Computed values

tetragonal Ti3Au5 [P4/mmm, No. 123], (110) slab, 7.2 Å film by r2SCAN -> density of states within about 0.2 eV of the Fermi energy 0.729 states/eV per atom, spin polarization near the Fermi level 11.98 %, highest spin moment of any atom 1.054 Bohr magnetons
1T-PdSe2, (11-20) slab, 5.6 Å film by rMGGAC -> density of states within about 0.2 eV of the Fermi energy 0.459 states/eV per atom
monoclinic Pd7In3 [C2/m, No. 12], (010) slab, 8.2 Å film by PBEsol -> density of states within about 0.2 eV of the Fermi energy 0.430 states/eV per atom
Nb5Al3 [I4/mcm], (101) surface, 9.1 Å film by r2SCAN -> density of states within about 0.2 eV of the Fermi energy 0.885 states/eV per atom
Au2Cu, thin (001)-oriented layer, about 11 Å thick, with Ag for the outermost Au by r2SCAN (remark: doubtful) -> density of states within about 0.2 eV of the Fermi energy 0.261 states/eV per atom
rhombohedral Hf2Ta2C3 [R3m, No. 160], (11-20) slab, 8.0 Å film by BEEF-vdW -> density of states within about 0.2 eV of the Fermi energy 0.623 states/eV per atom
monoclinic BaAsF [C2/m, No. 12] by vdW-DF3-opt1 -> density of states within about 0.2 eV of the Fermi energy 0.108 states/eV per atom
Zr2TiIr2In3 [Amm2], (010) surface, 19.3 Å film by HISS -> density of states within about 0.2 eV of the Fermi energy 0.390 states/eV per atom
PtPdZn4, thin (100)-oriented layer, about 8 Å thick (on the ordered crystal's own axes) by LDA (VWN) -> density of states within about 0.2 eV of the Fermi energy 0.315 states/eV per atom
trigonal Zr4CN3 [P-3m1, No. 164], (11-20) slab, 4.8 Å film by HISS -> density of states within about 0.2 eV of the Fermi energy 0.540 states/eV per atom
RuIr2Si2 [P-3m1] by HSE06 -> density of states within about 0.2 eV of the Fermi energy 0.353 states/eV per atom
Ta2RuCoSi2 [R-3m], (11-20) surface, 7.8 Å film by r2SCAN -> density of states within about 0.2 eV of the Fermi energy 0.737 states/eV per atom
tetragonal SrAuZn3 [I4mm, No. 107], (100) slab, 6.4 Å film by PBEsol (remark: doubtful) -> density of states within about 0.2 eV of the Fermi energy 0.544 states/eV per atom
CoNi4Cu5 [C2/m], (100) surface, 12.4 Å film by WC -> density of states within about 0.2 eV of the Fermi energy 1.039 states/eV per atom, spin polarization near the Fermi level -66.22 %, highest spin moment of any atom 1.728 Bohr magnetons
tetragonal Y2AuAg3 [P4mm, No. 99], (110) slab, 10.4 Å film by HSE06 (remark: doubtful) -> density of states within about 0.2 eV of the Fermi energy 0.501 states/eV per atom
orthorhombic Au3Al2 [Pnma, No. 62], (100) slab, 11.9 Å film by r²SCAN+D4 -> density of states within about 0.2 eV of the Fermi energy 0.325 states/eV per atom